Co5Ni (P2/m, #10), +1.5% equibiaxial strain in (001)
functional: PBEsol
longest distance from Co to its first shell of neighbours: 2.493 Å
strain normal to the (001) plane: -0.811 %

CoPdSi2 (P21), +2% biaxial strain in the (001) plane
functional: PBEsol
longest distance from Co to its first shell of neighbours: 2.927 Å
strain normal to the (001) plane: -2.290 %

RuCo5 (Amm2, #38), -1.5% equibiaxial strain in (100)
functional: PBEsol
longest distance from Co to its first shell of neighbours: 2.523 Å
strain normal to the (100) plane: 0.879 %

PtCoSi2 (Pmc21, #26), uniaxially strained by -1.2% along [100]
functional: PBE
longest distance from Co to its first shell of neighbours: 2.867 Å
mean transverse strain: 0.435 %

TiFe3Co2 (Cmmm, #65), -2% equibiaxial strain in (010)
functional: PBE
remark: doubtful
longest distance from Co to its first shell of neighbours: 2.892 Å
strain normal to the (010) plane: 1.564 %

CoNiGeSi (P21, #4), +1% equibiaxial strain in (001)
functional: PBEsol
longest distance from Co to its first shell of neighbours: 2.827 Å
strain normal to the (001) plane: -0.995 %

MnCoNi2 (Pmmm)
functional: PBE
longest distance from Co to its first shell of neighbours: 2.519 Å

Fe3Co (Cmmm), +1.5% uniaxial strain along [001]
functional: LDA
longest distance from Co to its first shell of neighbours: 2.397 Å
mean transverse strain: -0.393 %

RhPtCo3Al10 (Pm), +2.25% biaxial strain in the (001) plane
functional: PBEsol
longest distance from Co to its first shell of neighbours: 2.693 Å
strain normal to the (001) plane: -1.434 %

CoNiSi2 (Pmm2, #25)
functional: PBEsol
longest distance from Co to its first shell of neighbours: 2.866 Å

WMn3Co4P4 (Pm, #6), +2.25% equibiaxial strain in (100)
functional: PBE
longest distance from Co to its first shell of neighbours: 2.761 Å
strain normal to the (100) plane: -1.981 %

CoCu3Al3 (Imm2), +1.5% biaxial strain in the (100) plane
functional: PBEsol
longest distance from Co to its first shell of neighbours: 2.738 Å

Fe3Co2Ni (Cmmm), -1.5% uniaxial strain along [010]
functional: PBE
longest distance from Co to its first shell of neighbours: 3.081 Å
mean transverse strain: 0.600 %

CoCu2Al3 (Fmm2, #42), pressurized to 2.5 GPa
functional: PBEsol
longest distance from Co to its first shell of neighbours: 3.100 Å
change in volume: -2.425 %

Co3NiSi8 (Cmmm, #65), -3% equibiaxial strain in (001)
functional: PBEsol
longest distance from Co to its first shell of neighbours: 2.297 Å
strain normal to the (001) plane: 2.507 %

ScZrCo2In (Cmmm, #65)
functional: LDA
longest distance from Co to its first shell of neighbours: 2.783 Å

MnFeCoNi (Pmm2, #25), +0.8% equibiaxial strain in (001)
functional: PBEsol
longest distance from Co to its first shell of neighbours: 2.471 Å
strain normal to the (001) plane: -0.425 %

arsenopyrite-type CoSb2, uniaxially strained by -0.5% along [100]
functional: PBE
longest distance from Co to its first shell of neighbours: 2.608 Å
mean transverse strain: 0.135 %

Pt5CoSi2Ge (Pm), -1% biaxial strain in the (001) plane
functional: PBEsol
longest distance from Co to its first shell of neighbours: 2.343 Å
strain normal to the (001) plane: 1.253 %

NiCoB2 (P21/m, #11), uniaxially strained by -1.5% along [100]
functional: PBEsol
longest distance from Co to its first shell of neighbours: 2.140 Å
mean transverse strain: 0.503 %

FeCo3PtNi3 (Pmm2, #25), uniaxially strained by -1.2% along [010]
functional: PBEsol
longest distance from Co to its first shell of neighbours: 2.581 Å
mean transverse strain: 0.318 %

Co3Cu2 (C2/m, #12), +0.8% equibiaxial strain in (100)
functional: PBEsol
longest distance from Co to its first shell of neighbours: 2.585 Å
strain normal to the (100) plane: -0.984 %

Co2InSb (P21, #4), uniaxially strained by +1.5% along [001]
functional: r2SCAN
longest distance from Co to its first shell of neighbours: 3.322 Å
mean transverse strain: -0.481 %

CoNi2Si6 (Immm, #71), uniaxially strained by +3% along [100]
functional: PBEsol
longest distance from Co to its first shell of neighbours: 2.332 Å
mean transverse strain: -0.757 %